DFT results

monoclinic ordered K0.5Na0.5HTe in Pm was studied in HSE06@PBE, where its computed smallest direct gap equals 2.914 eV.
Within GGA-PBE, Cs2Ag2SiGeO6 in C2 is found to have a hole mass (harmonic mean over directions) of 1.162 m_e.
Within GGA-PBEsol, monoclinic Pt7Ni in P2/m ((001)-plane biaxial strain: -1%) is found to have a lattice constant a of 4.691 Å, a lattice constant b of 2.717 Å, a lattice constant c of 9.178 Å, a density of 20.53 g/cm³, a mean distance to the nearest neighbour of 2.684 Å and a shortest distance from Ni to its first shell of neighbours of 2.662 Å.
Within r²SCAN, GeSb2Te4 in R3m (remark: doubtful: it includes the strain energy of another functional's geometry) is found to have an energy of formation of -0.09 eV/atom. Experimentally, GeSb2Te4 (phase not stated) has a formation enthalpy of -92 kJ/mol.